Calculated properties

## amorphous SiO2 with a methylated surface, used as a model of SiOCH, having 2.8 Si-CH3 and 1.4 OH per square nanometer, tricarbonyl(trimethylenemethane)ruthenium adsorbed on a full inhibitor layer of methanesulfonic acid (bound by MeSO3H + OH* → CH3SO3* + H2O; 0.7 per nm²), A = 1.45 nm² per cell
rev-vdW-DF2//r²SCAN+rVV10 results
remark: not checked against measurements; one patch of a glass that a learned potential made; the slab may have a lower form
molecular E_ads, negative for exothermic adsorption: -0.41 eV

## bare Ru(0001), tricarbonyl(trimethylenemethane)ruthenium adsorbed on a full inhibitor layer of hexanethiol (bound by HexSH → C6H13S* + ½ H2; 5.7 per nm²), less one molecule per cell,, 1.57 nm² cell
rev-vdW-DF2//r²SCAN+rVV10 results
remark: not checked against measurements
molecular E_ads, negative for exothermic adsorption: -0.50 eV

## amorphous Ta2O5 surface bearing 4.7 OH groups per nm², butylphosphonic acid adsorbed, A = 1.27 nm² per cell
r²SCAN+rVV10 results
remark: not checked against measurements; one patch of a glass that a learned potential made; the slab has a lower form
molecular E_ads, negative for exothermic adsorption: -2.28 eV

## amorphous Al2O3 surface bearing 7.2 OH groups per nm², tetrakis(dimethylamido)hafnium adsorbed on a full inhibitor layer of acetic acid (bound by AcOH + OH* → C2H3O2* + H2O; 5.4 per nm²), less one molecule per cell,, A = 1.11 nm² per cell
ωB97M-V//r²SCAN+rVV10 results
remark: not checked against measurements; one patch of a glass that a learned potential made; the reference layer relaxed to a lower form; the slab has a lower form
molecular E_ads, negative for exothermic adsorption: -1.10 eV

## amorphous HfO2 with 6.7 × 10¹⁴ F atoms/cm², butanethiol adsorbed, A = 1.19 nm² per cell
ωB97M-V//r²SCAN+rVV10 results
remark: not checked against measurements; includes a rearrangement of the surface; one patch of a glass that a learned potential made; the slab has a lower form
molecular E_ads, negative for exothermic adsorption: -1.39 eV

## β-Si3N4(0001) with surface group densities of 6.0 nm⁻² (OH) and 6.0 nm⁻² (NH), tetrakis(dimethylamido)hafnium adsorbed on a full inhibitor layer of (dimethylamino)trimethylsilane (bound by SiMe3(NMe2) + H* → SiC3H9* + C2H7N; 2.0 per nm²), less one molecule per cell,, A = 1.50 nm² per cell
optB88-vdW//r²SCAN+rVV10 results
remark: not checked against measurements; the slab has a lower form
molecular E_ads, negative for exothermic adsorption: -1.57 eV

## bare Co(0001), tetrakis(dimethylamido)hafnium adsorbed on a full inhibitor layer of butanethiol (bound by BuSH → C4H9S* + ½ H2; 6.1 per nm²), less one molecule per cell,, 1.47 nm² cell
r²SCAN+rVV10 results
remark: not checked against measurements
molecular E_ads, negative for exothermic adsorption: -0.62 eV

## clean (100)-oriented TiN surface, benzaldehyde adsorbed, A = 1.16 nm² per cell
rev-vdW-DF2//r²SCAN+rVV10 results
remark: not checked against measurements
molecular E_ads, negative for exothermic adsorption: -1.88 eV

## bare W(110) slab, Mo(CO)6 adsorbed on a full inhibitor layer of benzotriazole (bound by benzotriazole → C6H5N3*; 2.0 per nm²), A = 1.48 nm² per cell
r²SCAN+rVV10 results
remark: not checked against measurements
molecular E_ads, negative for exothermic adsorption: -0.62 eV

## bare Mo(110) slab, triethylaluminium adsorbed on a full inhibitor layer of (dimethylamino)trimethylsilane (bound by SiMe3(NMe2) → SiC5H14N* + ½ H2; 2.0 per nm²), A = 1.54 nm² per cell
r²SCAN+rVV10 results
remark: not checked against measurements; the inhibitors move aside, over an unknown barrier
molecular E_ads, negative for exothermic adsorption: -1.56 eV

## bare Cu(111) slab, TaCl5 adsorbed on a full inhibitor layer of aniline (bound by aniline → C6H6N* + ½ H2; 5.4 per nm²), A = 1.48 nm² per cell
optB88-vdW//r²SCAN+rVV10 results
remark: not checked against measurements
molecular E_ads, negative for exothermic adsorption: -0.53 eV